Calculations on the (10-11) surface of 1T-iridium ditelluride (8.6 Å thick) with DFT (PBE) yield a surface energy of 0.53 J m-2. Calculations on the (110) surface of B2 NiMn (16.3 Å thick) with DFT (PBEsol) yield a surface energy of 2.04 J m-2. Calculations on the (11-20) surface of CsKPtCl3Br3 (space group R3m) (15.0 Å film) with DFT (PBEsol) (remark: doubtful: it includes the strain energy of another functional's geometry) yield a surface energy of 0.11 J m-2. Calculations on the (11-20) surface of CoPd (space group R-3m) (9.2 Å film) with DFT-LDA (remark: doubtful: it includes the strain energy of another functional's geometry) yield a surface energy of 2.42 J m-2.